First-principles data

| Compound | Symmetry | Functional | Result |
|---|---|---|---|
| VCoB8 | P21/c | GGA-PBE | density 4.35 g/cm³; energy above competing phases 126 meV/atom; cohesive energy 6.22 eV/atom; states at Fermi level 0.37 per eV per atom |
| double perovskite Sr2CuWO6 | - | r²SCAN | density 6.94 g/cm³; energy above competing phases 15 meV/atom; cohesive energy 5.76 eV/atom |
| KCoVO4 | R-3 | r²SCAN+U+rVV10 | density 3.36 g/cm³; energy above competing phases -16 meV/atom |
| LiMnS2 | C2/m | r²SCAN | density 3.18 g/cm³; energy above competing phases -23 meV/atom; cohesive energy 3.84 eV/atom |
| KAuSe2 | P4/mbm | GGA-PBE | density 5.59 g/cm³; energy above competing phases -28 meV/atom; cohesive energy 2.89 eV/atom |
| Cs2LiTlCl6 | Fm-3m | r²SCAN+rVV10 | density 4.16 g/cm³; energy above competing phases -6 meV/atom; cohesive energy 3.16 eV/atom |
| RuClF4 | C2/m | r²SCAN+rVV10 | density 3.80 g/cm³; energy above competing phases 45 meV/atom; cohesive energy 3.58 eV/atom |
| PbMoTeO6 | P-421m | r²SCAN | density 6.24 g/cm³; energy above competing phases 94 meV/atom; cohesive energy 4.65 eV/atom |
| Fe2Co2Zn | R-3m | r²SCAN | density 8.38 g/cm³; cohesive energy 4.13 eV/atom; states at Fermi level 0.501 per eV per atom |
| RbO3 | P21/c | r²SCAN | density 3.13 g/cm³; energy above competing phases 41 meV/atom; cohesive energy 2.98 eV/atom |
| Sr3Fe2O5Cl2 | I4/mmm | GGA-PBE | density 4.49 g/cm³; cohesive energy 4.85 eV/atom |
| BaAlBO4 | I-4 | r²SCAN | density 4.14 g/cm³; cohesive energy 6.40 eV/atom |